Computed values

[r2SCAN meta-GGA] Ti₂La₂O₇ (space group P2₁): La 5d electron count per atom (filled states) = 1.1, occupied La 5d band centre relative to the VBM = -2.51 eV, La 4f electron count per atom (filled states) = 0.2, occupied La 4f band centre relative to the VBM = -1.41 eV, Ti 3d electron count per atom (filled states) = 2.0, occupied Ti 3d band centre relative to the VBM = -2.77 eV
[r2SCAN+U] RuFe₂Sr₃O₉ (space group P-3m1): Fe 3d electron count per atom (filled states) = 5.6, iron 3d band centre (filled states only, Fermi level at zero) = -6.37 eV, Ru 4d electron count per atom (filled states) = 5.5, ruthenium 4d band centre (filled states only, Fermi level at zero) = -4.76 eV, O 2p electron count per atom (filled states) = 5.1, oxygen 2p band centre (filled states only, Fermi level at zero) = -3.13 eV